{"compound": "C₈H₁₆N₆NiO₄", "space_group": "#14", "method": "r2SCAN+rVV10", "electrons per atom (filled shells, N 2p)": 3.8, "band centre from the valence band top (filled shells, N 2p) [eV]": -5.01, "electrons per atom (filled shells, H 1s)": 0.6, "band centre from the valence band top (filled shells, H 1s) [eV]": -6.66}
{"compound": "Cu₂O₂₄P₆SbTi₃", "space_group": "#146", "method": "r2SCAN+U", "electrons per atom (filled shells, Cu 3d)": 9.9, "band centre from the valence band top (filled shells, Cu 3d) [eV]": -1.44, "electrons per atom (filled shells, Ti 3d)": 1.9, "band centre from the valence band top (filled shells, Ti 3d) [eV]": -5.86, "electrons per atom (filled shells, Sb 5s)": 0.7, "band centre from the valence band top (filled shells, Sb 5s) [eV]": -13.15}
{"compound": "Al₆PdRh₅", "space_group": "#71", "method": "r²SCAN", "electrons per atom (filled shells, Rh 4d)": 8.5, "band centre from the Fermi level (filled shells, Rh 4d) [eV]": -3.52, "electrons per atom (filled shells, Pd 4d)": 9.3, "band centre from the Fermi level (filled shells, Pd 4d) [eV]": -4.58, "electrons per atom (filled shells, Al 3p)": 2.1, "band centre from the Fermi level (filled shells, Al 3p) [eV]": -4.81}
{"compound": "AgGa₄Zn₃", "space_group": "#12", "method": "r²SCAN", "electrons per atom (filled shells, Ag 4d)": 9.8, "band centre from the Fermi level (filled shells, Ag 4d) [eV]": -5.61, "electrons per atom (filled shells, Zn 3d)": 10, "band centre from the Fermi level (filled shells, Zn 3d) [eV]": -7.94, "electrons per atom (filled shells, Ga 4s)": 1.3, "band centre from the Fermi level (filled shells, Ga 4s) [eV]": -5.84}
{"compound": "Ba3PdSn3", "space_group": "C2/m", "method": "r²SCAN", "electrons per atom (filled shells, Sn 5p)": 3.5, "band centre from the Fermi level (filled shells, Sn 5p) [eV]": -1.66}
{"compound": "B₂Na₂O₁₀TeY₂", "space_group": "#14", "method": "r²SCAN", "electrons per atom (filled shells, Te 5p)": 1.3, "band centre from the valence band top (filled shells, Te 5p) [eV]": -5.45, "electrons per atom (filled shells, O 2p)": 5.0, "band centre from the valence band top (filled shells, O 2p) [eV]": -2.28}
{"compound": "CGe₃Sc₅", "space_group": "#193", "method": "r²SCAN", "electrons per atom (filled shells, C 2p)": 3.4, "band centre from the Fermi level (filled shells, C 2p) [eV]": -2.21}
{"compound": "Al₅Ir₃Y₂", "space_group": "#36", "method": "r²SCAN", "electrons per atom (filled shells, Y 4d)": 2.1, "band centre from the Fermi level (filled shells, Y 4d) [eV]": -2.85, "electrons per atom (filled shells, Ir 5d)": 8.2, "band centre from the Fermi level (filled shells, Ir 5d) [eV]": -2.91, "electrons per atom (filled shells, Al 3p)": 2.1, "band centre from the Fermi level (filled shells, Al 3p) [eV]": -3.41}
{"compound": "CuGaZr₄", "space_group": "#124", "method": "r²SCAN", "electrons per atom (filled shells, Ga 4p)": 2.5, "band centre from the Fermi level (filled shells, Ga 4p) [eV]": -2.18}
{"compound": "Br₃CoLa₆Pt₂", "space_group": "#12", "method": "r2SCAN+rVV10", "electrons per atom (filled shells, Pt 5d)": 8.8, "band centre from the Fermi level (filled shells, Pt 5d) [eV]": -4.01, "electrons per atom (filled shells, Br 4p)": 5.4, "band centre from the Fermi level (filled shells, Br 4p) [eV]": -5.84}
{"compound": "Al₂Pt₃Ta", "space_group": "#123", "method": "r²SCAN", "electrons per atom (filled shells, Ta 5d)": 4.0, "band centre from the Fermi level (filled shells, Ta 5d) [eV]": -2.82, "electrons per atom (filled shells, Pt 5d)": 9.0, "band centre from the Fermi level (filled shells, Pt 5d) [eV]": -4.67, "electrons per atom (filled shells, Al 3p)": 2.3, "band centre from the Fermi level (filled shells, Al 3p) [eV]": -5.44}
{"compound": "Cl₆MnPb", "space_group": "#15", "method": "r2SCAN+U+rVV10", "electrons per atom (filled shells, Pb 6s)": 2.0, "band centre from the valence band top (filled shells, Pb 6s) [eV]": -5.84, "electrons per atom (filled shells, Pb 6p)": 1.2, "electrons per atom (filled shells, Mn 3d)": 5.0, "band centre from the valence band top (filled shells, Mn 3d) [eV]": -3.84, "electrons per atom (filled shells, Cl 3p)": 5.4}
{"compound": "Cr2PdPt9", "space_group": "P4/mmm", "method": "r²SCAN", "electrons per atom (filled shells, Cr 3d)": 4.8, "band centre from the Fermi level (filled shells, Cr 3d) [eV]": -2.24, "electrons per atom (filled shells, Pd 4d)": 9.3, "band centre from the Fermi level (filled shells, Pd 4d) [eV]": -2.82, "electrons per atom (filled shells, Pt 5d)": 8.9, "band centre from the Fermi level (filled shells, Pt 5d) [eV]": -3.56}
{"compound": "C₃H₅N₁₃O₂", "space_group": "#15", "method": "r2SCAN+rVV10", "electrons per atom (filled shells, N 2p)": 3.0, "band centre from the valence band top (filled shells, N 2p) [eV]": -4.74}
{"compound": "Y2NiPt2", "space_group": "Immm", "method": "r²SCAN", "electrons per atom (filled shells, Y 4d)": 2.0, "band centre from the Fermi level (filled shells, Y 4d) [eV]": -2.89, "electrons per atom (filled shells, Ni 3d)": 8.9, "band centre from the Fermi level (filled shells, Ni 3d) [eV]": -1.44, "electrons per atom (filled shells, Pt 5d)": 9.0, "band centre from the Fermi level (filled shells, Pt 5d) [eV]": -3.88}
{"compound": "As₂Ba₅O₂", "space_group": "#69", "method": "r2SCAN+rVV10", "electrons per atom (filled shells, Ba 5p)": 5.9, "band centre from the valence band top (filled shells, Ba 5p) [eV]": -12.96, "electrons per atom (filled shells, As 4s)": 1.8, "band centre from the valence band top (filled shells, As 4s) [eV]": -8.82, "electrons per atom (filled shells, As 4p)": 4.8, "band centre from the valence band top (filled shells, As 4p) [eV]": -0.86}
{"compound": "BaCuSi₃Sr", "space_group": "#69", "method": "r²SCAN", "electrons per atom (filled shells, Ba 5p)": 6.0, "band centre from the Fermi level (filled shells, Ba 5p) [eV]": -13.34, "electrons per atom (filled shells, Cu 3d)": 9.8, "band centre from the Fermi level (filled shells, Cu 3d) [eV]": -3.20, "electrons per atom (filled shells, Si 3p)": 3.5, "band centre from the Fermi level (filled shells, Si 3p) [eV]": -2.58}
{"compound": "Co₄Hf₅Mn", "space_group": "#123", "method": "r²SCAN", "electrons per atom (filled shells, Hf 5d)": 3.2, "band centre from the Fermi level (filled shells, Hf 5d) [eV]": -2.46, "electrons per atom (filled shells, Mn 3d)": 6.0, "band centre from the Fermi level (filled shells, Mn 3d) [eV]": -1.17, "electrons per atom (filled shells, Co 3d)": 7.8, "band centre from the Fermi level (filled shells, Co 3d) [eV]": -2.42}
{"compound": "BCoNTh", "space_group": "#129", "method": "r²SCAN", "electrons per atom (filled shells, B 2p)": 2.2, "band centre from the Fermi level (filled shells, B 2p) [eV]": -4.25, "electrons per atom (filled shells, N 2p)": 3.9, "band centre from the Fermi level (filled shells, N 2p) [eV]": -4.71}
{"compound": "Cs2NiBrCl6", "space_group": "I4/mmm", "method": "r2SCAN+U+rVV10", "electrons per atom (filled shells, Cs 5p)": 6.0, "band centre from the valence band top (filled shells, Cs 5p) [eV]": -6.48, "electrons per atom (filled shells, Ni 3d)": 8.2, "band centre from the valence band top (filled shells, Ni 3d) [eV]": -3.70, "electrons per atom (filled shells, Br 4p)": 4.8, "band centre from the valence band top (filled shells, Br 4p) [eV]": -2.39}
{"compound": "Al₂Ga₉Y₃", "space_group": "#71", "method": "r²SCAN", "electrons per atom (filled shells, Y 4d)": 2.2, "band centre from the Fermi level (filled shells, Y 4d) [eV]": -2.77, "electrons per atom (filled shells, Ga 4s)": 1.0, "band centre from the Fermi level (filled shells, Ga 4s) [eV]": -7.09, "electrons per atom (filled shells, Ga 4p)": 2.1, "band centre from the Fermi level (filled shells, Ga 4p) [eV]": -4.06}
{"compound": "La2YSi2", "space_group": "P4/mbm", "method": "r²SCAN", "electrons per atom (filled shells, Si 3p)": 3.0, "band centre from the Fermi level (filled shells, Si 3p) [eV]": -2.12}
{"compound": "TiMnGa2", "space_group": "P4/mmm", "method": "r²SCAN", "electrons per atom (filled shells, Ti 3d)": 3.0, "band centre from the Fermi level (filled shells, Ti 3d) [eV]": -1.71, "electrons per atom (filled shells, Mn 3d)": 5.6, "band centre from the Fermi level (filled shells, Mn 3d) [eV]": -2.70, "electrons per atom (filled shells, Ga 4s)": 1.1, "band centre from the Fermi level (filled shells, Ga 4s) [eV]": -7.01}
{"compound": "Na₈P₂S", "space_group": "#12", "method": "r²SCAN", "electrons per atom (filled shells, P 3p)": 4.8, "band centre from the valence band top (filled shells, P 3p) [eV]": -0.81, "electrons per atom (filled shells, S 3p)": 5.4, "band centre from the valence band top (filled shells, S 3p) [eV]": -2.54}
{"compound": "Ge₄Lu₃", "space_group": "#63", "method": "r²SCAN", "electrons per atom (filled shells, Lu 5d)": 2.2, "band centre from the Fermi level (filled shells, Lu 5d) [eV]": -2.76, "electrons per atom (filled shells, Lu 4f)": 14, "band centre from the Fermi level (filled shells, Lu 4f) [eV]": -4.94, "electrons per atom (filled shells, Ge 4s)": 1.3, "band centre from the Fermi level (filled shells, Ge 4s) [eV]": -8.55}
{"compound": "AlCo₈", "space_group": "#139", "method": "r²SCAN", "electrons per atom (filled shells, Co 3d)": 7.8, "band centre from the Fermi level (filled shells, Co 3d) [eV]": -2.84, "electrons per atom (filled shells, Al 3p)": 2.7, "band centre from the Fermi level (filled shells, Al 3p) [eV]": -4.34}
{"compound": "Ag₂Br₆LiRh", "space_group": "#146", "method": "r2SCAN+rVV10", "electrons per atom (filled shells, Ag 4d)": 9.9, "band centre from the valence band top (filled shells, Ag 4d) [eV]": -2.47, "electrons per atom (filled shells, Rh 4d)": 7.8, "band centre from the valence band top (filled shells, Rh 4d) [eV]": -2.39, "electrons per atom (filled shells, Br 4p)": 5.4, "band centre from the valence band top (filled shells, Br 4p) [eV]": -2.91}
{"compound": "NiPu₂RbS₄", "space_group": "#63", "method": "r²SCAN", "electrons per atom (filled shells, Rb 4p)": 6.0, "band centre from the Fermi level (filled shells, Rb 4p) [eV]": -11.44, "electrons per atom (filled shells, Ni 3d)": 8.7, "band centre from the Fermi level (filled shells, Ni 3d) [eV]": -1.83, "electrons per atom (filled shells, Pu 6d)": 2.1, "electrons per atom (filled shells, Pu 5f)": 5.3}
{"compound": "Au₂Ge₂LaSr", "space_group": "#44", "method": "r²SCAN", "electrons per atom (filled shells, Ge 4s)": 1.6, "band centre from the Fermi level (filled shells, Ge 4s) [eV]": -8.36, "electrons per atom (filled shells, Ge 4p)": 3.4, "band centre from the Fermi level (filled shells, Ge 4p) [eV]": -2.26}
{"compound": "Rb2BiF6", "space_group": "P21/c", "method": "r²SCAN", "electrons per atom (filled shells, F 2p)": 5.6, "band centre from the valence band top (filled shells, F 2p) [eV]": -3.27}
{"compound": "Fe2F5·2H2O", "space_group": "C2/c", "method": "r2SCAN+U", "electrons per atom (filled shells, Fe 3d)": 5.8, "band centre from the valence band top (filled shells, Fe 3d) [eV]": -5.51, "electrons per atom (filled shells, O 2p)": 5.1, "band centre from the valence band top (filled shells, O 2p) [eV]": -5.70, "electrons per atom (filled shells, H 1s)": 0.3, "band centre from the valence band top (filled shells, H 1s) [eV]": -8.74}
{"compound": "Pd2CuGe", "space_group": "Cmcm", "method": "r²SCAN", "electrons per atom (filled shells, Ge 4p)": 2.8, "band centre from the Fermi level (filled shells, Ge 4p) [eV]": -4.56}